Simulation summary

- p(2×2) asymmetric-dimer phase of clean Si₀.₅Ge₀.₅(100), surface Si atom (bonded to Si and 2 Ge, and to Cl of the adsorbate; 0.7 Å below the adsorbate-free surface's top heavy atom) beside intact adsorbed MoO2Cl2, surface concentration Γ = 0.82 nm⁻²: r2SCAN+rVV10 (remark: one random arrangement of the alloy; at best metastable, as a reacted form is lower) Si–Si bond length 2.36 Å, Si–Ge bond length 2.40 Å, d(Si–Cl_ads) 2.28 Å